compound & symmetry & system & theory & remark & result & experiment \\
\hline
ordered Si0.75Ge0.25O2 & C2 & Ge_Si[0] center (site 1 of 2), 24-atom cell, from the pure elements & WC & doubtful: it includes the strain energy of another functional's geometry & E_f 3.8 eV & - \\
6H-ZnS & - & (10-10) facet, 4.4 Å film & HSE06@PBE & - & calculated smallest direct gap 1.741 eV & bulk ZnS (6H, P63mc): band gap 3.84 eV \\
cubic perovskite PbCsF3 & - & - & PBE & - & calculated energy gap 2.9 eV & - \\
Hf2SrBaO6 & Fm-3m & - & r²SCAN & - & volume 14 Å³ per atom & - \\